Computed values

double perovskite Sr₂CoOsO₆(1 0 0) surface (space group I4/m), thickness t = 8.2 Å; SOGGA; density of states within about 0.2 eV of the Fermi level: 0.894 states/eV per atom; spin polarisation near the Fermi level: -5.58 %; largest spin moment on one atom: 2.526 μB
Ca3Mg4Y2, (0001) film, about 10 Å thick (on the ordered crystal's own axes); PBEsol+SOC; density of states within about 0.2 eV of the Fermi level: 1.023 states/eV per atom
La₅Zn₄Al (space group P4/mmm); r2SCAN; density of states within about 0.2 eV of the Fermi level: 1.020 states/eV per atom
ZrPdIn2 (space group P4/mmm), (110) surface, 6.8 Å film; r2SCAN (remark: doubtful); density of states within about 0.2 eV of the Fermi level: 0.688 states/eV per atom
Co₃Ga₂Al₂ (space group R-3m); r2SCAN; density of states within about 0.2 eV of the Fermi level: 0.691 states/eV per atom
Pt2CuGa (space group I4/mmm), (100) surface, 6.0 Å film; HISS+SOC; density of states within about 0.2 eV of the Fermi level: 0.242 states/eV per atom
V₂CGe(11-20) surface (space group R3m), thickness t = 5.9 Å; r2SCAN; density of states within about 0.2 eV of the Fermi level: 0.739 states/eV per atom
Hf2IrSi2, (100) film, about 8 Å thick (on the ordered crystal's own axes), with Ru for the outermost Ir; PBEsol; density of states within about 0.2 eV of the Fermi level: 0.616 states/eV per atom